Simulation summary

half-Heusler NiErSb, -0.75% biaxial strain in the (001) plane | r²SCAN | average band velocity magnitude at E_F: 1.182 10⁵ m/s | maximum local spin moment: 2.887 μ_B
CuNi (Pm-3m, no. 221) | revPBE | average band velocity magnitude at E_F: 2.172 10⁵ m/s | maximum local spin moment: 0.195 μ_B